Tl2MnF6 in #216 was studied in r²SCAN+U, where its lead of parallel spins over the best other order equals -33.8 meV per magnetic atom. Mn2TiRuO6 in #146 was studied in r²SCAN+U, where its lead of parallel spins over the best other order equals 24 meV per magnetic atom. Within r²SCAN+rVV10, Mn5Fe2S8 in #5 is found to have a lead of parallel spins over the best other order of -368 meV per magnetic atom. TaVNi2B6 in #38 was studied in r²SCAN, where its lead of parallel spins over the best other order equals 0.0 meV per magnetic atom. SrLa3ZnNiO8 in #8 was studied in r²SCAN+U (remark: the magnetic order is undecided), where its lead of parallel spins over the best other order equals 0.0 meV per magnetic atom. YFe2AsN in #63 was studied in r²SCAN, where its lead of parallel spins over the best other order equals -127 meV per magnetic atom. Within r²SCAN+rVV10, Li2FeTe2 in #72 is found to have a lead of parallel spins over the best other order of -54 meV per magnetic atom. Li4Fe5(PO4)6 in #2 was studied in r²SCAN+U (remark: the magnetic order is undecided), where its lead of parallel spins over the best other order equals -12.7 meV per magnetic atom.